the reaction Ru(EtCp)(dmpd)* → Ru(EtCp)* + dmpd* on Ru(0001) precovered with 7.5 O per nm² (1.59 nm² cell, dmpd: 2,4-dimethylpentadienyl) was studied in rev-vdW-DF2 (remark: this method missed its lab check on clean surfaces' barriers; the path may rise further; only an estimate, as no saddle converged), where its forward activation barrier from the adsorbed reactant equals 2.35 eV and its transition-state energy relative to the gas-phase reactant equals 0.87 eV.

the reaction MoO2I2* → MoO2I* + I* on Mo(110) precovered with 23.2 B per nm² (1.12 nm² cell) was studied in rev-vdW-DF2 (remark: this method missed its lab check on clean surfaces' barriers; the path may rise further; only an estimate, as no saddle converged), where its forward activation barrier from the adsorbed reactant equals 0.12 eV and its transition-state energy relative to the gas-phase reactant equals -1.48 eV.